First-principles data

| formula | symmetry | system | theory | remark | result |
|---|---|---|---|---|---|
| *SiH2Cl2 → *SiH2Cl + *Cl on the Co/Si-terminated CoSi(100) facet | - | - | harmonic transition-state theory on rev-vdW-DF2 | this method missed its lab check on barriers; it probably has a faster way to split | log10 of the forward rate constant in s⁻¹ (200 °C) 8.5; log10 of the forward rate constant in s⁻¹ (300 °C) 9.3; log10 of the forward rate constant in s⁻¹ (400 °C) 9.9; log10 of the backward rate constant in s⁻¹ (300 °C, per site at unit coverages) 7.6; log10 of the reaction probability per collision from the gas (300 °C) 0.0 |
| amorphous ternary oxide containing indium and gallium in a mole ratio of 3 to 1 | - | Ga atom (neighbours O at 1.80, 1.83 and 1.85 Å; H at 1.69 Å; nearest metal Ga at 3.11 Å; 1.69 Å from the defect) at an O vacancy holding one H (charge +1; as H on metal; the missing O was bonded to 2 In and 2 Ga; nearest metals Ga at 2.0 Å, In at 2.1 Å, Ga at 2.3 Å, In at 2.7 Å and Ga at 3.3 Å) | LAK ΔSCF on r2SCAN geometries | not checked against measurements; a learned potential made the glass; without the cell's charged background, about 0.2 eV higher per unit of positive charge | core-level Ga 2p binding-energy shift (relative to its element's mean in the defect-free film) -0.13 eV |
| In2O3 in the amorphous state | - | O atom (of a hydroxyl; neighbours In at 2.23 Å (which has 6 O), In at 2.32 Å (6 O), In at 2.33 Å (6 O); H at 0.970 Å; 0.97 Å from the defect) at interstitial H (charge +1; as a hydroxyl; nearest metals In at 2.5 Å, In at 2.6 Å, In at 2.7 Å, In at 2.8 Å and In at 3.0 Å) | LAK on r2SCAN geometries | such values missed their lab check; a learned potential made the glass | quadrupole coupling C_Q of ¹⁷O -6.45 MHz; field-gradient asymmetry η 0.24 |
| step in which adsorbed CCHC(C)O and adsorbed O react to give adsorbed CCC(C)O and adsorbed OH on Mo(110) | - | - | rev-vdW-DF2 | - | C-H distance in the transition state (breaking bond) 1.56 Å; H-O distance in the transition state (forming bond) 1.17 Å; magnitude of the transition state's imaginary frequency (rigid slab) 1334 cm-1; net Bader charge on the adsorbate in the transition state -3.18 e; zero-point correction to the forward barrier -0.15 eV |
| rutile-phase TiO2 with 1 substitutional Ce on the Ti sublattice per 8-formula-unit supercell | - | stress-free, space group Cm, the ideal rutile cell's axes a ≤ b | PBEsol on r2SCAN+rVV10 geometries | not checked against measurements; its symmetry isn't settled | mean Born effective charge of Ti along a 5.69 e; mean Born effective charge of Ti along b 5.69 e; mean Born effective charge of Ti along c 7.22 e; mean Born effective charge of Ce along a 5.67 e; mean Born effective charge of Ce along b 5.67 e; mean Born effective charge of Ce along c 6.68 e |
| amorphous In-Si oxide (In:Si = 14:1) | - | - | DFT-r2SCAN | a learned potential made the glass; not checked against measurements | mean electron effective mass 0.203 m_e; electronic dielectric constant 4.40; density 6.66 g/cm³ |
| clean Ru(0001) surface | - | reaction [C6H6N]* + Hf(MeCp)2Me(OMe) → Me* + [C6H6N]Hf(MeCp)2(OMe)* (Hf(MeCp)2Me(OMe) = methoxo(methyl)bis(methylcyclopentadienyl)hafnium) at a full inhibitor layer of aniline (bound by aniline → C6H6N* + ½ H2; 1.9 per nm²), surface cell area 1.57 nm², p = 10 Pa | transition-state theory on rev-vdW-DF2//r2SCAN+rVV10 | not checked against measurements; the product can fall back, so it assumes a further step that takes 1 s; with estimated vibrations | log10 of the net rate per site in s⁻¹, ignoring competing reactions (150 °C) -0.5; log10 of the net rate per site in s⁻¹, ignoring competing reactions (250 °C) -3.1; log10 of the net rate per site in s⁻¹, ignoring competing reactions (350 °C) -5.4 |
| a-Ta2O5 (4.7 OH/nm²) | - | MoCl5 adsorbed on a full inhibitor layer of ethanol (bound by EtOH + OH* → C2H5O* + H2O; 4.7 per nm²), less one molecule per cell,, surface cell area 1.27 nm², p = 10 Pa | transition-state theory on rev-vdW-DF2//r2SCAN+rVV10 | not checked against measurements; it binds more strongly between the inhibitors; one patch of a glass that a learned potential made; rates may be too high at low temperature; the slab has a lower form; with estimated vibrations | log10 of the equilibrium fractional coverage by the intact molecule, ignoring reactions (400 °C) -6.9 |
| bare NiAl(110) | - | Al atom (bonded to C and 2 Cl, and to Ni of the surface) of intact adsorbed AlMeCl2, coverage 1.08 per nm² | PBEsol ΔSCF on r2SCAN+rVV10 geometries | its lab check passed, but had no case like this; its calibration, in a metal, may not carry over | core-level Al 2p3/2 binding energy (from the Fermi level, calibrated to one measured line) 73.25 eV |
| a-Al2O3 (7.2 OH/nm²) | - | reaction [C2H5O]* + Mo(PhEt)2 → [C2H5O]Mo(PhEt)* + PhEt (Mo(PhEt)2 = bis(ethylbenzene)molybdenum) at a full inhibitor layer of ethanol (bound by EtOH + OH* → C2H5O* + H2O; 5.4 per nm²), less one molecule per cell,, surface cell area 1.11 nm², p = 10 Pa | transition-state theory on r2SCAN+rVV10 | not checked against measurements; from a constrained structure, not a true saddle; one patch of a glass that a learned potential made; the slab has a lower form; the top may be a constrained point on the way into the layer; with estimated vibrations | log10 of the reaction probability per collision (250 °C) -27.1 |
| HfO2 in the tetragonal P42/nmc phase | - | epitaxially strained to the (001) plane of the polar phase at 0% biaxial strain, in its own lowest-energy orientation | DFT-PBEsol | not checked against measurements | shortest edge of the pseudocubic cell 5.018 Å; middle edge of the pseudocubic cell 5.044 Å; longest edge of the pseudocubic cell 5.228 Å |
| gaseous B(NMe2)2 | - | name: bis(dimethylamido)boron | ωB97M-V//ωB97X-D3(BJ) | - | B 2p share of the orbital emptied by vertical ionization 47 %; B 2s share of the orbital emptied by vertical ionization 21 %; N 2p share of the orbital emptied by vertical ionization 14 %; C 2p share of the orbital emptied by vertical ionization 6 %; share of the orbital emptied by vertical ionization that lies outside the free atoms' occupied shells 5 %; root-mean-square radius of the orbital emptied by vertical ionization 1.6 Å |
| C vacancy (V_C) near the interface of SiO2 with the polar basal faces of 4H-SiC | - | 1.3 Å from the SiO2/4H-SiC(0001) interface (Si face, interface 1), on the SiC side, site bonded to 4 Si | DFT-HSE06 | one site in one model | net spin moment (charge state -1) 1 μB; shortest distance across the vacancy, Si-Si (charge state -1) 2.60 Å; largest Hirshfeld spin of one atom, on Si (charge state -1) 0.25 μB |
| Si(100)-(2×1), with one Cl on each dimer atom | - | etch step (*Si)GeCl3 + Cl2(g) → *SiCl + GeCl4(g) (Cl2 breaking the last Ge-Si back bond; once the site has reacted with 2 Cl2; Ge in place of the reacting Si atom), 1.18 nm² cell | r2SCAN+rVV10 | includes the strain of a crowded layer | length of the new Si-Cl bond in the product 2.06 Å |
| ferroelectric perovskite CdTiO3 | Pna2_1, No. 33 | - | DFT (LDA) | the same calculation in r2SCAN+rVV10 missed its lab check; the cell is polar, so this may be a frozen ferroelectric's response | static permittivity (at 0 K) 162 |
| AlSb | F-43m, No. 216 | slip by 1/2[1-10] on the (111) plane, shuffle set, n = 10×10²⁰ cm⁻³ | LDA on r2SCAN geometries | not checked against measurements | unstable stacking fault energy (relaxed only along the normal) 603 mJ/m² |
| substitutional Cl on the O site in amorphous Ga-Zn-O (Ga:Zn = 5:1) | - | O site, pre-defect bonds 1.90/1.92 Å to Ga and 2.01/2.12 Å to Zn, E_F = E_C, vs. ½Cl2 and ½O2 | DFT-r2SCAN | a learned potential made the glass; not checked against measurements; one site in one model | formation energy (charge +1) 2.99 eV; formation energy (charge -1) 3.79 eV |
| gas-phase negative-ion formation process NiS + e⁻ → S⁻ + Ni | - | - | ωB97M-V//ωB97X-D3(BJ) | not checked against measurements | thermochemical threshold energy at 0 K 1.20 eV |
| GaN in the NaCl (B1) structure containing 4.17% calcium and 2.08% tantalum on the metal sites | - | unstressed, disorder represented by a single Ga45Ca2TaN48 quasirandom cell | DFT-r2SCAN | not checked against measurements | lattice constant a 4.257 Å |
| Cl-atom loss on electron ionization of gaseous SnCl(OH)2 (products: Sn(OH)2⁺ + Cl + 2 e⁻) | - | - | CCSD(T)//ωB97X-D3(BJ) | not checked against measurements | thermochemical threshold energy at 0 K 11.31 eV |
| InGaZnO4 quenched into the amorphous state at 270 K ps⁻¹ | - | O atom (bonded to 1 In, 1 Ga and 2 Zn; 3.49 Å from the defect) at interstitial H (charge -1; as a hydroxyl; nearest metals Ga at 2.5 Å, In at 2.7 Å, Zn at 3.0 Å, In at 3.4 Å and In at 3.5 Å) | DFT-r2SCAN | not checked against measurements; a learned potential made the glass; it may ionize in a larger cell; metals trap two of the electrons, and in HSE06 such forms are almost never as stable as charge +1; without the cell's charged background, about 0.2 eV higher per unit of positive charge; with the core hole its sign may differ | initial-state O 1s binding-energy shift (relative to its element's mean in the defect-free film) 0.35 eV; initial-state O 1s binding-energy shift (relative to the same atom without the defect) 0.14 eV |
| EI fragmentation of gaseous In(CF3) to In⁺ (In(CF3) + e⁻ → In⁺ + CF3 + 2e⁻) | - | - | r2SCAN-D4//ωB97X-D3(BJ) | not checked against measurements | thermochemical threshold energy at 0 K 8.16 eV |
| Al | Fm-3m, No. 225 | hop of a single Ge impurity into an adjacent Al vacancy, 2.83 Å hop along (0, 0.5, 0.5) in fractional coordinates | LAK + a wind-force scattering model | the same calculation in r2SCAN missed its lab check | electron-wind coefficient K, the wind's effective charge times the resistivity (negative if pushed along the electron flow) (current along the jump) -283 μΩ cm |
| Ni3Sn | Pmmn, No. 59 | upper face (011), I parallel to the (011) plane and ⊥ [100], single grain, diffuse surfaces (p = 0), lattice parameters with a less than b | r2SCAN + a Boltzmann size-effect model | not checked against measurements; its bulk resistivity comes from a calculation that missed its lab check | thin-film resistivity at 295 K (5 nm thick) 17.9 μΩ cm; thin-film resistivity at 295 K (10 nm thick) 13.2 μΩ cm; thin-film resistivity at 295 K (20 nm thick) 10.8 μΩ cm |